| Crystal | Symmetry | lab value | Functional | Result |
|---|---|---|---|---|
| C7H10F6O3 | P21 | - | r2SCAN+rVV10 | first-order pressure coefficient of the electronic gap 113 meV/GPa; calculated derivative of the band gap with respect to ln V -1.28 eV; calculated change in the smallest direct energy gap per unit volumetric strain -2.11 eV; hydrostatic bulk modulus 11.3 GPa |
| O3-nickel dioxide | - | - | r2SCAN+U+rVV10 | first-order pressure coefficient of the electronic gap -54.0 meV/GPa; calculated derivative of the band gap with respect to ln V 2.58 eV; calculated change in the smallest direct energy gap per unit volumetric strain 1.76 eV; hydrostatic bulk modulus 47.9 GPa |
| Ca5As8 | C2/m | - | r2SCAN+rVV10 | first-order pressure coefficient of the electronic gap -44.6 meV/GPa; calculated derivative of the band gap with respect to ln V 2.25 eV; calculated change in the smallest direct energy gap per unit volumetric strain 1.28 eV; hydrostatic bulk modulus 50.4 GPa |
| MgH4C4O6 | I222 | - | r²SCAN | first-order pressure coefficient of the electronic gap -58.5 meV/GPa; calculated derivative of the band gap with respect to ln V 2.72 eV; calculated change in the smallest direct energy gap per unit volumetric strain 2.20 eV; hydrostatic bulk modulus 46.5 GPa |
| BiN2F3 | P21/m | - | r2SCAN+rVV10 | first-order pressure coefficient of the electronic gap -271 meV/GPa; calculated derivative of the band gap with respect to ln V 2.52 eV; calculated change in the smallest direct energy gap per unit volumetric strain 2.66 eV; hydrostatic bulk modulus 9.3 GPa |
| Ca4PdO6 | R-3c | - | r²SCAN | first-order pressure coefficient of the electronic gap 6.2 meV/GPa; calculated derivative of the band gap with respect to ln V -0.74 eV; calculated change in the smallest direct energy gap per unit volumetric strain -0.74 eV; hydrostatic bulk modulus 119 GPa |
| NaBi2Sb3O11 | Pn-3 | - | r²SCAN | first-order pressure coefficient of the electronic gap 45.4 meV/GPa; calculated derivative of the band gap with respect to ln V -5.65 eV; calculated change in the smallest direct energy gap per unit volumetric strain -5.41 eV; hydrostatic bulk modulus 125 GPa |
| C16H30CrO4P2 | P-1 | - | r2SCAN+rVV10 | first-order pressure coefficient of the electronic gap 5.1 meV/GPa; calculated derivative of the band gap with respect to ln V -0.05 eV; calculated change in the smallest direct energy gap per unit volumetric strain -0.05 eV; hydrostatic bulk modulus 10.6 GPa |
| CuZnRhF6 | P4_2nm | - | r²SCAN | first-order pressure coefficient of the electronic gap 15.6 meV/GPa; calculated derivative of the band gap with respect to ln V -1.70 eV; calculated change in the smallest direct energy gap per unit volumetric strain -2.20 eV; hydrostatic bulk modulus 109 GPa |
| GeVO4 | I4_1md | - | r2SCAN+U | first-order pressure coefficient of the electronic gap 0.1 meV/GPa; calculated derivative of the band gap with respect to ln V -0.02 eV; calculated change in the smallest direct energy gap per unit volumetric strain -0.10 eV; logarithmic derivative of the magnetic moment with respect to volume 0.54; hydrostatic bulk modulus 256 GPa |
| Ca2BiNbO6 | Cmc2_1 | - | r²SCAN | first-order pressure coefficient of the electronic gap -21.3 meV/GPa; calculated derivative of the band gap with respect to ln V 1.20 eV; calculated change in the smallest direct energy gap per unit volumetric strain 0.91 eV; hydrostatic bulk modulus 56.4 GPa |
| Sn2WO5 | P2_1/c | - | r2SCAN+rVV10 | first-order pressure coefficient of the electronic gap -69.2 meV/GPa; calculated derivative of the band gap with respect to ln V 2.05 eV; calculated change in the smallest direct energy gap per unit volumetric strain 1.74 eV; hydrostatic bulk modulus 29.6 GPa |
| LiBaBO3 | P21/c | - | r²SCAN | first-order pressure coefficient of the electronic gap 35.1 meV/GPa; calculated derivative of the band gap with respect to ln V -2.42 eV; calculated change in the smallest direct energy gap per unit volumetric strain -2.42 eV; hydrostatic bulk modulus 69.0 GPa |
| chromium tetrafluoride | P2_1/c | - | r2SCAN+U+rVV10 | first-order pressure coefficient of the electronic gap -16.0 meV/GPa; calculated derivative of the band gap with respect to ln V 0.49 eV; calculated change in the smallest direct energy gap per unit volumetric strain 0.40 eV; logarithmic derivative of the magnetic moment with respect to volume 0.04; hydrostatic bulk modulus 30.6 GPa |
| FeH2C8O8F12 | P-1 | - | r2SCAN+U+rVV10 | first-order pressure coefficient of the electronic gap -29.7 meV/GPa; calculated derivative of the band gap with respect to ln V 0.34 eV; calculated change in the smallest direct energy gap per unit volumetric strain 0.41 eV; logarithmic derivative of the magnetic moment with respect to volume 0.01; hydrostatic bulk modulus 11.4 GPa |
| BiTiRuO6 | P312 | - | r²SCAN | first-order pressure coefficient of the electronic gap -38.2 meV/GPa; calculated derivative of the band gap with respect to ln V 5.48 eV; calculated change in the smallest direct energy gap per unit volumetric strain 5.48 eV; logarithmic derivative of the magnetic moment with respect to volume 0.28; hydrostatic bulk modulus 143 GPa |
| C2H5KN3O3PS2 | P-1 | - | r2SCAN+rVV10 | first-order pressure coefficient of the electronic gap -11.3 meV/GPa; calculated derivative of the band gap with respect to ln V 0.16 eV; calculated change in the smallest direct energy gap per unit volumetric strain 0.61 eV; hydrostatic bulk modulus 13.9 GPa |
| MgZn2MoN4 | I-42m | - | r²SCAN | first-order pressure coefficient of the electronic gap 4.5 meV/GPa; calculated derivative of the band gap with respect to ln V -0.67 eV; calculated change in the smallest direct energy gap per unit volumetric strain -0.67 eV; hydrostatic bulk modulus 150 GPa |
| BaSn3O4 | P-62c | - | r²SCAN | first-order pressure coefficient of the electronic gap -34.3 meV/GPa; calculated derivative of the band gap with respect to ln V 1.30 eV; calculated change in the smallest direct energy gap per unit volumetric strain 1.30 eV; hydrostatic bulk modulus 38.0 GPa |
| C5H12Br3Cu2N | P-1 | - | r2SCAN+rVV10 | first-order pressure coefficient of the electronic gap 97.0 meV/GPa; calculated derivative of the band gap with respect to ln V -1.45 eV; calculated change in the smallest direct energy gap per unit volumetric strain -1.45 eV; hydrostatic bulk modulus 14.9 GPa |
| GaGeSbSe | P3m1 | - | r2SCAN+rVV10 | first-order pressure coefficient of the electronic gap -186 meV/GPa; calculated derivative of the band gap with respect to ln V 4.24 eV; calculated change in the smallest direct energy gap per unit volumetric strain 4.01 eV; hydrostatic bulk modulus 22.9 GPa |
| sodium metasilicate | Cmc2_1 | - | r²SCAN | first-order pressure coefficient of the electronic gap 72.8 meV/GPa; calculated derivative of the band gap with respect to ln V -5.01 eV; calculated change in the smallest direct energy gap per unit volumetric strain -5.53 eV; hydrostatic bulk modulus 68.8 GPa |
| gadolinium oxytelluride | I4/mmm | - | r²SCAN | first-order pressure coefficient of the electronic gap 20.3 meV/GPa; calculated derivative of the band gap with respect to ln V -1.65 eV; calculated change in the smallest direct energy gap per unit volumetric strain -0.97 eV; logarithmic derivative of the magnetic moment with respect to volume 0.01; hydrostatic bulk modulus 81.2 GPa |
| Cs2TlCl5 | Pnma | - | r2SCAN+rVV10 | first-order pressure coefficient of the electronic gap 18.7 meV/GPa; calculated derivative of the band gap with respect to ln V -0.36 eV; calculated change in the smallest direct energy gap per unit volumetric strain -0.47 eV; hydrostatic bulk modulus 19.3 GPa |
| dicopper oxide | Fd-3m | Cu2O (Pn-3m): bulk modulus = 105 GPa | r²SCAN | first-order pressure coefficient of the electronic gap 25.4 meV/GPa; calculated derivative of the band gap with respect to ln V -1.49 eV; calculated change in the smallest direct energy gap per unit volumetric strain -1.49 eV; hydrostatic bulk modulus 58.7 GPa |
| Rb6InP3S14 | C2/c | - | r2SCAN+rVV10 | first-order pressure coefficient of the electronic gap 4.7 meV/GPa; calculated derivative of the band gap with respect to ln V -0.09 eV; calculated change in the smallest direct energy gap per unit volumetric strain -0.11 eV; hydrostatic bulk modulus 18.6 GPa |
| C12H14N6O | Cc | - | r2SCAN+rVV10 | first-order pressure coefficient of the electronic gap -80.3 meV/GPa; calculated derivative of the band gap with respect to ln V 0.92 eV; calculated change in the smallest direct energy gap per unit volumetric strain 0.93 eV; hydrostatic bulk modulus 11.4 GPa |
| CuScSb2S5 | Cmc2_1 | - | r2SCAN+rVV10 | first-order pressure coefficient of the electronic gap -5.5 meV/GPa; calculated derivative of the band gap with respect to ln V 0.15 eV; calculated change in the smallest direct energy gap per unit volumetric strain 0.15 eV; hydrostatic bulk modulus 26.9 GPa |
| BaSrYSbO6 | F-43m | - | r²SCAN | first-order pressure coefficient of the electronic gap 73.7 meV/GPa; calculated derivative of the band gap with respect to ln V -10.7 eV; calculated change in the smallest direct energy gap per unit volumetric strain -10.7 eV; hydrostatic bulk modulus 146 GPa |
| Cs5S2F | C2/c | - | r2SCAN+rVV10 | first-order pressure coefficient of the electronic gap 362 meV/GPa; calculated derivative of the band gap with respect to ln V -5.51 eV; calculated change in the smallest direct energy gap per unit volumetric strain -5.51 eV; hydrostatic bulk modulus 15.2 GPa |
| ScIn(BO3)2 | R-3 | - | r²SCAN | first-order pressure coefficient of the electronic gap 55.5 meV/GPa; calculated derivative of the band gap with respect to ln V -9.34 eV; hydrostatic bulk modulus 168 GPa |
| santite (KB5O6(OH)4·2H2O) | - | - | r2SCAN+rVV10 | first-order pressure coefficient of the electronic gap 125 meV/GPa; calculated derivative of the band gap with respect to ln V -3.45 eV; calculated change in the smallest direct energy gap per unit volumetric strain -3.45 eV; hydrostatic bulk modulus 27.7 GPa |